{"formula": "(101) hafnium diantimonide surface", "sg": "#140", "xc": "r2SCAN+rVV10", "specific surface energy [J/m2]": 1.2}
{"formula": "NaMg2GaTe4", "sg": "I-42m", "case": "(103) surface", "xc": "r2SCAN+rVV10", "specific surface energy [J/m2]": 0.5}